Calculated properties

CdBe₇S₅Se₃ (P3m1) by r2SCAN meta-GGA -> volume per atom 16.7 Å3/atom
LaIr₂Ga₂ (I4/mmm) by MACE-MPA-0 (machine-learned potential) (remark: without LO-TO splitting) -> highest phonon wavenumber at q = 0 (without LO–TO splitting) 215 1/cm